Computed values

Calculations on PtPd₅ (space group Cmmm) with SevenNet-l3i5 (machine-learned potential) yield a shear modulus (Hill average) of 56.98 GPa, a Young's modulus (Hill average) of 154.9 GPa, a Poisson's ratio (Hill average) of 0.359, a longitudinal speed of sound in a polycrystal of 4.466 km/s, a transverse speed of sound in a polycrystal of 2.091 km/s and an elastic Debye temperature of 281.4 K. With PBEsol, we obtain for Pb₄SSeTe₂ (space group R-3m) a shear modulus (Hill average) of 28.64 GPa, a Young's modulus (Hill average) of 72.21 GPa, an elastic constant C11 of 87.11 GPa, an elastic constant C12 of 25.67 GPa and an elastic constant C13 of 39.09 GPa. Calculations on CaCAs₂ (space group R-3m) with PET-MAD-S 1.6 (machine-learned potential) yield a shear modulus (Hill average) of 5.07 GPa, a Young's modulus (Hill average) of 14.47 GPa, an elastic constant C11 of 34.87 GPa, an elastic constant C12 of 23.77 GPa, an elastic constant C13 of 29.24 GPa and an elastic constant C33 of 91.69 GPa. With PBEsol, we obtain for KInSe (space group Cmcm) a shear modulus (Hill average) of 13.33 GPa, a Young's modulus (Hill average) of 34.11 GPa, a Poisson's ratio (Hill average) of 0.280, a longitudinal speed of sound in a polycrystal of 3.227 km/s, a transverse speed of sound in a polycrystal of 1.785 km/s and an elastic Debye temperature of 188.8 K. With PET-OMat-S (machine-learned potential), we obtain for NbMo2W (space group Ama2) a shear modulus (Hill average) of 77.57 GPa, a Young's modulus (Hill average) of 209.2 GPa, a highest zone-centre vibration of the computed cell of 285.7 cm⁻¹, an energy of mixing from Nb3W and Mo3W in the Pm-3n structure of -4.682 meV/atom, a Poisson's ratio (Hill average) of 0.349 and a longitudinal speed of sound in a polycrystal of 5.366 km/s. With PBEsol, we obtain for In₃Ga₂AlSb₆ (space group P3m1) a shear modulus (Hill average) of 23.76 GPa, a Young's modulus (Hill average) of 60.88 GPa, an elastic constant C11 of 80.91 GPa, an elastic constant C12 of 32.08 GPa, an elastic constant C13 of 23.59 GPa and an elastic constant C33 of 97.75 GPa. With PET-MAD-S 1.6 (machine-learned potential), we obtain for Ag₅BrI₄ (space group I4/mmm) a shear modulus (Hill average) of 10.54 GPa, a Young's modulus (Hill average) of 28.81 GPa, an elastic constant C11 of 50.15 GPa, an elastic constant C12 of 29.78 GPa, an elastic constant C13 of 26.88 GPa and an elastic constant C33 of 56.31 GPa. With PBEsol, we obtain for HgInF₅ (space group Cmcm) a shear modulus (Hill average) of 15.81 GPa, a Young's modulus (Hill average) of 43.77 GPa, a highest zone-centre vibration of the computed cell of 501.5 cm⁻¹, a Poisson's ratio (Hill average) of 0.385, a longitudinal speed of sound in a polycrystal of 3.555 km/s and a transverse speed of sound in a polycrystal of 1.539 km/s. Calculations on La₂PtTe (space group R-3m) with PET-OMat-S (machine-learned potential) yield a shear modulus (Hill average) of 21.16 GPa, a Young's modulus (Hill average) of 56.32 GPa, an elastic constant C11 of 76.88 GPa, an elastic constant C12 of 37.93 GPa, an elastic constant C13 of 44.61 GPa and an elastic constant C33 of 94.97 GPa. Calculations on Cu₂HgPbS₂Se₂ (space group Fmm2) with PET-OMAD-S (machine-learned potential) yield a shear modulus (Hill average) of 17.83 GPa, a Young's modulus (Hill average) of 48.69 GPa, a Poisson's ratio (Hill average) of 0.366, a longitudinal speed of sound in a polycrystal of 3.523 km/s, a transverse speed of sound in a polycrystal of 1.621 km/s and an elastic Debye temperature of 190.8 K. With PET-OMat-S (machine-learned potential), we obtain for Ca₂Pt₂CoNiP₄ (space group C222) a shear modulus (Hill average) of 47.71 GPa, a Young's modulus (Hill average) of 125.8 GPa, a Poisson's ratio (Hill average) of 0.318, a longitudinal speed of sound in a polycrystal of 4.882 km/s, a transverse speed of sound in a polycrystal of 2.520 km/s and an elastic Debye temperature of 335.2 K. Calculations on HfTa₃Pd₂Si₄ (space group Cm) with MACE-MPA-0 (machine-learned potential) yield a shear modulus (Hill average) of 112.4 GPa, a Young's modulus (Hill average) of 291.6 GPa, a highest zone-centre vibration of the computed cell of 474.7 cm⁻¹, an energy of mixing from Hf2PdSi2 and Ta2PdSi2 in the Immm structure of 7.683 meV/atom, a Poisson's ratio (Hill average) of 0.297 and a longitudinal speed of sound in a polycrystal of 5.848 km/s. With LDA+SOC, we obtain for CuIn2AsTe2 (space group I-4m2) a shear modulus (Hill average) of 23.56 GPa, a Young's modulus (Hill average) of 62.11 GPa, an elastic constant C11 of 93.14 GPa, an elastic constant C12 of 30.62 GPa, an elastic constant C13 of 46.79 GPa and an elastic constant C33 of 77.64 GPa. With PET-OMat-S (machine-learned potential), we obtain for GaAl₆As₇ (space group R3m) a shear modulus (Hill average) of 39.55 GPa, a Young's modulus (Hill average) of 98.85 GPa, an elastic constant C11 of 125.6 GPa, an elastic constant C12 of 40.28 GPa, an elastic constant C13 of 31.70 GPa and an elastic constant C33 of 133.6 GPa. With r2SCAN, we obtain for chalcopyrite AgAlSe2 (space group I-42d) a shear modulus (Hill average) of 17.73 GPa, a Young's modulus (Hill average) of 48.40 GPa, an elastic constant C11 of 78.83 GPa, an elastic constant C12 of 51.25 GPa, an elastic constant C13 of 51.85 GPa and an elastic constant C33 of 69.81 GPa. With PBEsol, we obtain for SnPb₅S₂Se₄ (space group C2/m) a shear modulus (Hill average) of 30.86 GPa, a Young's modulus (Hill average) of 78.17 GPa, a highest zone-centre vibration of the computed cell of 188.2 cm⁻¹, a Poisson's ratio (Hill average) of 0.267, a longitudinal speed of sound in a polycrystal of 3.521 km/s and a transverse speed of sound in a polycrystal of 1.986 km/s. Calculations on CaZn₃O₄ (space group Pm-3m) with rigid-ion Morse (force field) yield a shear modulus (Hill average) of 89.80 GPa, a Young's modulus (Hill average) of 224.7 GPa, a highest zone-centre vibration of the computed cell of 791.1 cm⁻¹, a Poisson's ratio (Hill average) of 0.251, a longitudinal speed of sound in a polycrystal of 6.782 km/s and a transverse speed of sound in a polycrystal of 3.911 km/s. With MACE-MPA-0 (machine-learned potential), we obtain for Ti₃GeTe₈ (space group P2) a shear modulus (Hill average) of 20.07 GPa, a Young's modulus (Hill average) of 52.49 GPa, a highest zone-centre vibration of the computed cell of 194.5 cm⁻¹, a Poisson's ratio (Hill average) of 0.308, a longitudinal speed of sound in a polycrystal of 3.431 km/s and a transverse speed of sound in a polycrystal of 1.809 km/s. Calculations on BaLaAu₂Sn₂ (space group P-3m1) with SevenNet-0 (machine-learned potential) yield a shear modulus (Hill average) of 16.16 GPa, a Young's modulus (Hill average) of 43.37 GPa, an elastic constant C11 of 90.81 GPa, an elastic constant C12 of 49.16 GPa, an elastic constant C13 of 33.97 GPa and an elastic constant C33 of 42.19 GPa. With PET-MAD-S 1.6 (machine-learned potential), we obtain for Al₂Ga₂AsSb₃ (space group Pmm2) a shear modulus (Hill average) of 30.89 GPa, a Young's modulus (Hill average) of 77.76 GPa, a highest zone-centre vibration of the computed cell of 335.0 cm⁻¹, an energy of mixing from Ga4AsSb3 and Al4AsSb3 in the Pmm2 structure of 4.849 meV/atom, a Poisson's ratio (Hill average) of 0.259 and a Vickers hardness (empirical estimate) of 4.664 GPa. Calculations on sodium indate (space group R-3m) with PET-OMAD-S (machine-learned potential) yield a shear modulus (Hill average) of 56.93 GPa, a Young's modulus (Hill average) of 142.0 GPa, an elastic constant C11 of 216.2 GPa, an elastic constant C12 of 72.03 GPa, an elastic constant C13 of 39.53 GPa and an elastic constant C33 of 137.2 GPa. With PET-OMat-S (machine-learned potential), we obtain for InGa₂Al₂As₅ (space group Cm) a shear modulus (Hill average) of 34.98 GPa, a Young's modulus (Hill average) of 87.84 GPa, a Poisson's ratio (Hill average) of 0.256, a Vickers hardness (empirical estimate) of 5.282 GPa, a longitudinal speed of sound in a polycrystal of 4.823 km/s and a transverse speed of sound in a polycrystal of 2.763 km/s. With PET-OMAD-S (machine-learned potential), we obtain for Ta₂BP (space group P6₃/mmc) a shear modulus (Hill average) of 138.9 GPa, a Young's modulus (Hill average) of 343.1 GPa, an elastic constant C11 of 341.1 GPa, an elastic constant C12 of 122.3 GPa, an elastic constant C13 of 156.5 GPa and an elastic constant C33 of 405.8 GPa. Calculations on BaMg₂Sb₂ (space group Fddd) with r2SCAN yield a shear modulus (Hill average) of 18.82 GPa, a Young's modulus (Hill average) of 48.48 GPa, a Poisson's ratio (Hill average) of 0.288, a longitudinal speed of sound in a polycrystal of 3.842 km/s and a transverse speed of sound in a polycrystal of 2.096 km/s.